Computed values

amorphous indium-zinc oxide (1:1 In:Zn), In atom (bonded to 5 O; 2.11 Å from the defect) at an O vacancy holding one H (charge -1; as H on metal; the missing O was bonded to 1 In and 2 Zn; nearest metals Zn at 1.7 Å, Zn at 1.9 Å, In at 2.1 Å, Zn at 3.3 Å and Zn at 3.5 Å)
functional: r²SCAN
remark: not checked against measurements; a learned potential made the glass; it may ionize in a larger cell; metals trap two of the electrons, and in HSE06 such forms are almost never as stable as charge +1; without the cell's charged background, about 0.2 eV higher per unit of positive charge; with the core hole its sign may differ
initial-state In 1s binding-energy shift (relative to its element's mean in the defect-free film): 0.20 eV
initial-state In 1s binding-energy shift (relative to the same atom without the defect): 0.23 eV